Crystal & Space group & System & Functional & Remark & Work function Φ [eV] \\
\hline
InBi2SbS2Te4 & - & Mg substitutional on Bi (site 2 of 2) in a sheet, 1 in every 4 substituted & r2SCAN & doubtful & 5.78 \\
(10-10)-oriented C14 Laves phase Mg2Ba surface & - & slab thickness = 16.8 Å & LDA & - & 2.62 \\
SrSi2 & P4332 & (001) surface, 4.9 Å film & revTPSS & - & 3.31 \\
(100)-oriented Os2ThSi2 surface & No. 139 & slab thickness = 4.2 Å & PBEsol & - & 4.62 \\
(001)-oriented MoGeSi surface & No. 63 & slab thickness = 11.6 Å & PW91 & - & 4.25 \\
NbP & I41md & (110) surface, 7.1 Å film & LDA & - & 4.27 \\
(100)-oriented CdPtHf4 surface & No. 12 & slab thickness = 11.3 Å & LDA & - & 4.34 \\
FeCo & - & slab model of the (110) surface, approximately 10 Å thick, with Al on the outermost Fe sites & PBE & - & 4.67 \\